Calculated properties

triclinic ordered Ga$_{1.5}$Al$_{0.25}$In$_{0.25}$O$_3$ (P1, #1) by PBEsol (remark: doubtful: the cell and its end members may not have kept one structure) -> mixing energy relative to Ga$_3$AlO$_6$ and Ga$_3$InO$_6$ in the Cm structure -5.274 meV per atom